formula, symmetry, case, method, remark, surface energy per unit area [J m⁻²]
(110) AsGaSc2Ta2 surface, F222, 11.4 Å film, PW91, doubtful: it includes the strain energy of another functional's geometry, 1.67